Simulation summary

crystal & space group & case & functional & remark & result \\
\hline
C₃Cl₃N₃ & C2/c & at 2 GPa & rVV10 & - & computed direct band gap 3.538 eV \\
InSiP & R3m & - & PET-OMat-S (machine-learned potential) & without LO-TO splitting & highest-frequency Γ mode without LO–TO splitting 451 cm^-1 \\
HfO₃ & Cmcm & +1% biaxial strain in the (010) plane & HSE06+D3(BJ) & - & computed direct band gap 5.526 eV; median energy of optical transitions 11.88 eV \\
SiCl3 & R-3 & - & r2SCAN+D3(BJ) & doubtful: two programs disagree under rev-vdW-DF2 & electron effective mass 1.44 m₀ \\
CaBi₂O₄ & Fd3̄m & - & r²SCAN & - & Poisson's ratio (Voigt–Reuss–Hill average) 0.363; isotropic aggregate VP 4.597 km/s; aggregate shear-wave velocity VS 2.134 km/s; elastic Debye temperature θD 275.3 K \\
Cu₅S₄Te & I4̄ & - & GGA-PBEsol & - & optical reflectance for 589 nm light 78.01 %; n(589 nm) 0.342; optical constant k at λ = 589 nm 2.103; n(193 nm) 1.837; optical constant k at λ = 193 nm 1.784 \\
CsTlIn₂Cl₄ & P2/m & - & r²SCAN & - & elastic Debye temperature θD 118.5 K \\
Ag₃AsO₃ & R3c & -0.75% biaxial strain in the (0001) plane & GGA-PBEsol & - & direction-averaged hole mass mh (harmonic mean) 1.188 m₀; strain-induced change in total energy 0.646 meV atom⁻¹; average of the two in-plane principal stresses (tension taken as positive) -0.764 GPa \\
Zr2AgAuHg4 & Amm2 & - & MACE-MPA-0 (machine-learned potential) & doubtful: it relaxed to a cell whose proportions differ from the given one's by over 8% & lowest zone-center optical phonon frequency (negative if imaginary) 22.30 cm^-1 \\
PuIn₂ & Fd3̄m & - & LDA & doubtful: the average over energy may be far from the value at the Fermi level itself, and can even change the other way & DOS near EF (about ±0.2 eV) 2.513 states/eV per atom \\
CrPt₉Ag₂ & P4/mmm & - & r²SCAN & doubtful & C44 81.62 GPa; Poisson's ratio (Voigt–Reuss–Hill average) 0.364; isotropic aggregate VP 4.158 km/s; aggregate shear-wave velocity VS 1.923 km/s; elastic Debye temperature θD 259.5 K \\
MnSn₆ & Cmcm & - & GGA-PBEsol & - & cell parameter a 8.879 Å; lattice parameter b 6.595 Å; cell length c 11.56 Å; density ρ 7.530 g/cc; mean nearest-neighbour distance 2.836 Å \\
Hg3ZnS2Se2 & P3m1 & - & r²SCAN & doubtful & formation energy per atom -0.3 eV/atom \\
Nb₃Sb₂ & R3̄m & at 2 GPa & r²SCAN & - & atomic volume 21 Å³/atom \\
Ni₅In & Cmmm & spins ferromagnetic & r2SCAN-L & - & DOS near EF (about ±0.4 eV) 1.151 states/eV per atom; spin polarisation in the vicinity of the Fermi level -44.22 %; largest local magnetic moment (spin contribution) 0.394 μB \\
TlC₄O₂F₂ & P1̄ & - & r²SCAN & - & computed bandgap energy 3.1 eV \\